Computed values

r²SCAN predicts that PbHClF2 [P21/m] has an average QTAIM atomic volume of Pb of 21.0 Å^3, an average QTAIM atomic volume of H of 0.9 Å^3, an average QTAIM atomic volume of Cl of 26.6 Å^3 and an average QTAIM atomic volume of F of 14.5 Å^3.
r²SCAN predicts that Rb₂CmNb₂O₇ [Cmcm, No. 63] has an average QTAIM atomic volume of Rb of 24.3 Å^3, a ⟨V_Bader⟩(Cm) of 16.8 Å^3, an average QTAIM atomic volume of Nb of 9.6 Å^3 and an average QTAIM atomic volume of O of 13.6 Å^3.
r²SCAN gives magnesium bichromate [P2₁, No. 4] an average QTAIM atomic volume of Mg of 4.9 Å^3, an average QTAIM atomic volume of Cr of 7.3 Å^3 and an average QTAIM atomic volume of O of 16.8 Å^3.
r²SCAN predicts that IrPdAl₂ [Fm3̄m, No. 225] has an average QTAIM atomic volume of Ir of 26.3 Å^3, an average QTAIM atomic volume of Pd of 19.0 Å^3 and an average QTAIM atomic volume of Al of 5.0 Å^3.
r2SCAN+U+rVV10 predicts that Fr2MoOCl5 [I4mm] has an average QTAIM atomic volume of Fr of 40.4 Å^3, an average QTAIM atomic volume of Mo of 11.2 Å^3, an average QTAIM atomic volume of O of 19.1 Å^3 and an average QTAIM atomic volume of Cl of 30.8 Å^3.
r2SCAN+U+rVV10 predicts that Mn₃SnBr₈ [R3̄m, No. 166] has an average QTAIM atomic volume of Mn of 12.6 Å^3, an average QTAIM atomic volume of Sn of 22.1 Å^3 and an average QTAIM atomic volume of Br of 35.4 Å^3.
r²SCAN predicts that Y₂Ir₂In [C2/c, No. 15] has an average QTAIM atomic volume of Y of 15.6 Å^3, an average QTAIM atomic volume of Ir of 27.4 Å^3 and an average QTAIM atomic volume of In of 22.5 Å^3.
r2SCAN+rVV10 predicts that DyH₂I [R3̄m, No. 166] has an average QTAIM atomic volume of Dy of 15.2 Å^3, an average QTAIM atomic volume of H of 8.0 Å^3 and an average QTAIM atomic volume of I of 38.7 Å^3.